Simulation summary

With HSE06, we obtain for Al₄Ta₃NbO₁₆ (C2, No. 5) a calculated smallest direct gap of 4.877 eV.
With SevenNet-0 (machine-learned potential), we obtain for Ni₆AgCu (C2/m, No. 12) a formation enthalpy of 0.13 eV/atom.